Computed values

We ran r2SCAN + Landauer transport on the fcc Rh(111) / 1 atomic plane of rock-salt TiN(001) / fcc Rh(111) junction (listed from the bottom up, matched at 16:11:16 surface cells, strained by up to 1.6%, each crystal's close-packed rows turned from the last one's by 4° then 4°, the two leads twinned) (remark: this method missed its lab check on sharp joins of pure metals; an idealized interface; it has moments that may be an artifact) and found that its areal resistance is 0.859 fΩ m², its electron reflection coefficient R (mean) is 65.7 % and its areal Landauer conductance is 0.7642 ×10¹⁵ S/m². When surface decomposition of CHOH* to HCO* + H* on the Al termination of Al3Ti(110) is calculated with optB88-vdW//rev-vdW-DF2 (remark: the same calculation in rev-vdW-DF2 missed its lab check), the E_a from the adsorbed reactant is 0.56 eV. We ran RPBE//rev-vdW-DF2 on the loss of one H atom from adsorbed CH3C(O)CHCHCHCH to the Ir(211) surface, leaving CH2C(O)CHCHCHCH* and H* and found that its E_a from the adsorbed reactant is 0.71 eV. When the etch step *WCl4 + *Cl → WCl5(g) (the W is an adatom, and takes Cl from the terrace) on W(110) with 5.3 Cl per nm² on its terrace (1.13 nm² cell) is calculated with r2SCAN+rVV10 (remark: the open-shell product is less sure), the zero-point correction to the reaction energy to the separated products is -0.05 eV. When an O atom (bonded to 3 In and 1 Ga; 3.68 Å from the defect) at interstitial H (charge -1; as a hydroxyl; nearest metals Ga at 2.4 Å, Zn at 2.5 Å, Zn at 2.5 Å, Zn at 2.9 Å and Ga at 3.1 Å) in amorphous InGaZnO4 with a low mass density of 5.53 g cm⁻³ is calculated with DFT-r2SCAN (remark: such values missed their lab check; a learned potential made the glass; it may ionize in a larger cell; metals trap two of the electrons, and in HSE06 such forms are almost never as stable as charge +1; includes a lasting rearrangement of the glass), the NQCC C_Q for ¹⁷O is -2.34 MHz and the electric field gradient asymmetry parameter is 0.79. When the reaction O-H* + Hf(MeCp)2Me(OMe) → O-Hf(MeCp)2(OMe)* + CH4 (Hf(MeCp)2Me(OMe) = methoxo(methyl)bis(methylcyclopentadienyl)hafnium) at a full inhibitor layer of butylphosphonic acid (bound by BuPO3H2 + OH* → PC4H10O3* + H2O; 3.3 per nm²), less one molecule per cell, on non-crystalline HfO2 with 6.7 surface OH groups per square nanometer (A = 1.19 nm², P = 10 Pa) is calculated with transition-state theory on ωB97M-V//r2SCAN+rVV10 (remark: not checked against measurements; a product has no bond to the surface, and might desorb; a surface atom is drawn up, over an unknown barrier; an unconfirmed saddle; one patch of a glass that a learned potential made; with estimated vibrations), the log10 of the rate constant of the reverse reaction in s⁻¹ at 250 °C is 0.7. When one additional O atom incorporated in an amorphous WN matrix (in one cell, at the highest saddle of the easiest endless path, with nearby atoms W 2.02, W 2.10, W 2.16, W 2.28 Å away, without zero-point energy) is calculated with DFT-r2SCAN (remark: not checked against measurements; one hop may have a higher saddle; an unconverged hop may be higher; for H in metallic glasses such barriers are mostly above the measured ones; a learned potential made the glass), the activation energy for permeation per atom relative to triplet O2 gas is -0.03 eV and the diffusion activation energy E_D is 2.31 eV. When an added Al atom (bonded to 1 O at 1.87 Å, 1 C at 2.07 Å and 1 Al at 2.83 Å; in the electrode's outer plane) at Al on Ti's site (in the electrode's outer plane) in a stack of amorphous HfO2 between Ti3AlC(001) electrodes is calculated with PBEsol ΔSCF on r2SCAN geometries (remark: atoms' shifts narrowly missed their lab check; one small model of the interface; the stack's own moments are left out), the BE(Al 2p) from the Fermi level after calibration against a single measured line is 73.87 eV.